First-principles data

Compound	Symmetry	System	Functional	Remark	Surface energy [J/m²]	experiment
fergusonite LuNbO4	C2/c	(010) surface, 5.4 Å film	DFT (r2SCAN)	-	1.33	-
(001)-oriented B19 RhMo surface	-	4.8 Å film	DFT (r2SCAN)	-	2.39	-
GaP (gallium phosphide)	P4_2/mnm, no. 136	(001) face, 3.8 Å film	hybrid DFT (HSE06)	-	0.64	GaP (F-43m): surface energy 1.5 J/m² (single crystal, (110) face, indentation bend fracture)
YbPt2B (ytterbium platinum boride)	P6_222, no. 180	(11-20) face, 6.2 Å film	DFT (r2SCAN)	-	1.73	-
TiCo2NiSi2 (titanium cobalt nickel silicide)	P2_1/m, no. 11	(010) face, 7.3 Å film	hybrid DFT (HSE06)	doubtful: it includes the strain energy of another functional's geometry	2.56	-
Pb2AuI7	P-1	(100) surface, 17.3 Å film	DFT (r2SCAN)	-	0.10	-
(10-10)-oriented intermetallic MnAl5 surface	P-62m, no. 189	8.1 Å film	r2SCAN+rVV10	-	1.58	-
(100)-oriented Zn3Cd2S2Se3 surface	Imm2, no. 44	4.0 Å film	r2SCAN+SOC	doubtful: it includes the strain energy of another functional's geometry	0.34	-
BaI4 (barium iodide)	P-1, no. 2	(100) face, 11.5 Å film	revTPSS	doubtful: it includes the strain energy of another functional's geometry	0.11	-
Ca3Mg4La	P4/mmm	(110) surface, 11.1 Å film	hybrid DFT (HSE06)	doubtful: it includes the strain energy of another functional's geometry	0.64	-
Ti3Ta2C4	C2/m	(001) surface, 19.6 Å film	r2SCAN+SOC	doubtful: it includes the strain energy of another functional's geometry	2.70	-
(100)-oriented intermetallic Sr2Pd2Bi3 surface	C2/m, no. 12	5.3 Å film	WC	doubtful: it includes the strain energy of another functional's geometry	0.59	-